Rb$_2$SrSnTe$_4$ (I$\bar{4}$2m) by HSE06 hybrid DFT -> calculated band gap 1.94 eV
LaPtSn (P-62m) by DFT (PBEsol) -> net magnetic moment μ 0.00 μB per atom
Zn3In2Te6 (Cm), temperature: 300 by HSE06 hybrid DFT -> κ$_L$ along c at room temperature (HSE06, phonon BTE) 3.64 W m-1 K-1
Ru4Rh5 (I4/mmm) by r2SCAN meta-GGA -> net magnetic moment μ 0.00 μB per atom
Ti5Ga3B (P63/mcm) by G₀W₀@r2SCAN -> G0W0 quasiparticle lifetime of electrons 2 eV above the Fermi level 4.4 fs, λ$_{IMFP}$ of electrons at an energy of 2 eV (G0W0) 0.6 nm, λ$_{IMFP}$ of electrons at an energy of 5 eV (G0W0) 0.3 nm, quasihole lifetime at 2 eV from one-shot GW 3.7 fs, inelastic mean free path (IMFP) of 2 eV holes from G₀W₀ 0.8 nm
K$_2$NaAs (P6$_3$/mmc) by r2SCAN meta-GGA -> net magnetic moment μ 0.00 μB per atom
LaGaSe$_2$ (Pm) by AMSET without the carriers' screening of phonons (r2SCAN's bands fitted to HSE06's, with spin-orbit coupling) -> polar optical phonon (POP) fraction of intrinsic electron scattering at room temperature 97 %, AMSET n-type PF_best/PF_worst at room temperature and the optimal doping for the best axis 5.6, maximum n-type power factor along the best axis at room temperature (AMSET) 11.7 μW/(cm K²), AMSET n-type conductivity at room temperature for n = 10¹⁹ cm⁻³ 82 S/cm, AMSET carrier mobility at an n-type doping level of 10¹⁹ cm⁻³ and T = 300 K 51 cm2/V·s
hexagonal CrSi$_2$, (10$\bar{1}$1) surface plane, without spin polarization by r2SCAN meta-GGA (remark: may be polar) -> surface energy per unit area 2.34 J m-2
Ga$_2$SnTe (I$\bar{4}$2d) by HSE06+D3 -> calculated smallest direct band-gap energy E$_g$,dir 0.88 eV, crystallographic density D$_x$ 5.58 g/cm3, decomposition energy (negative if stable) 46 meV per atom
Cu2B2SeS3 (C2), temperature: 300 by HSE06 hybrid DFT -> largest eigenvalue of the κ$_l$ tensor at room temperature (HSE06 + BTE) 8.82 W m-1 K-1, average isotopically pure lattice thermal conductivity at room temperature (BTE, HSE06) 8.27 W m-1 K-1, relative weight of the four-phonon channel in the scattering of phonons that carry heat, from HSE06-based Boltzmann transport at room temperature 8.0 %, phonon mean free path at 50% cumulative lattice thermal conductivity at room temperature (BTE, HSE06) 179.8 nm, BTE-calculated a-axis lattice thermal conductivity κ$_L$ at room temperature at the HSE06 level 8.82 W m-1 K-1, bb component of the lattice thermal conductivity tensor at room temperature (BTE with HSE06 force constants) 7.03 W m-1 K-1
Rh2Zn3 (I4/mmm) by r2SCAN meta-GGA -> bulk modulus 168 GPa
CdZn$_2$Te$_3$ (Cc) by r2SCAN meta-GGA -> volume per atom 30.6 A^3/atom
LiHgI3 (Cmc21) by AMSET without the carriers' screening of phonons (r2SCAN's bands fitted to HSE06's, with spin-orbit coupling) -> polar optical phonon (POP) fraction of intrinsic electron scattering at 900 K 96 %, AMSET n-type PF_best/PF_worst at 900 K and the optimal doping for the best axis 60.4, maximum n-type power factor along the best axis at 900 K (AMSET) 5.9 μW/(cm K²), AMSET n-type conductivity at 900 K for n = 10¹⁹ cm⁻³ 4 S/cm, AMSET carrier mobility at an n-type doping level of 10¹⁹ cm⁻³ and T = 900 K 3 cm2/V·s
Sc$_8$RuAg$_2$ (C2/m) by r2SCAN, from the Fermi surface -> average Drude plasma frequency 1.02 eV
La$_4$As$_3$Se (Cmmm) by r2SCAN meta-GGA -> volume per atom 29.4 A^3/atom
SrBi2O6 (P-31m) by the Bethe-Salpeter equation for an X-ray absorption spectrum (on r2SCAN's bands) -> BSE absorption cross-section at the first O K-edge peak 2.51 Mb
MoPt (Pmma), (100) surface by r2SCAN meta-GGA -> surface energy per unit area 2.50 J m-2
FeGa$_2$Se$_4$ (P$\bar{4}$2m) by HSE06 hybrid DFT (remark: without scattering by spins) -> BTE-calculated a-axis lattice thermal conductivity κ$_L$ at room temperature at the HSE06 level 12.29 W m-1 K-1, bb component of the lattice thermal conductivity tensor at room temperature (BTE with HSE06 force constants) 12.29 W m-1 K-1, κ$_L$ along c at room temperature (HSE06, phonon BTE) 8.60 W m-1 K-1, average isotopically pure lattice thermal conductivity at room temperature (BTE, HSE06) 11.44 W m-1 K-1, largest eigenvalue of the κ$_l$ tensor at room temperature (HSE06 + BTE) 12.29 W m-1 K-1
ReTeSe (F$\bar{4}$3m) by r2SCAN+rVV10 -> net magnetic moment μ 0.00 μB per atom
Ni$_2$(TeO$_3$)Cl$_2$ (P2$_1$/m) by r2SCAN+U+rVV10 -> G-modulus 27 GPa, elastic modulus (E) 71 GPa
ErNi2P2 (I4/mmm), (116) surface, no spin by r2SCAN meta-GGA -> WF 3.94 eV
Mg5CdS6 (P31m) by HSE06 hybrid DFT -> calculated band gap 4.07 eV
Y$_4$IrAg (F$\bar{4}$3m) by r2SCAN meta-GGA -> E$_{form}$ -0.50 eV/atom
LiSiBO4 (I-4) by Boltzmann equation in r2SCAN -> wave-like tunneling fraction of the lattice thermal conductivity at room temperature from the Boltzmann transport equation with r2SCAN 0.78 %, lattice thermal conductivity anisotropy ratio κ$_{max}$/κ$_{min}$ at room temperature (BTE, r2SCAN) 1.05, lattice thermal conductivity along the least conductive direction at room temperature (BTE, r2SCAN) 27.01 W m-1 K-1, average phonon linewidth-to-frequency ratio at room temperature from the Boltzmann transport equation with r2SCAN 0.83 %, directionally averaged lattice contribution to the thermal conductivity at room temperature (DFT, r2SCAN) 27.96 W m-1 K-1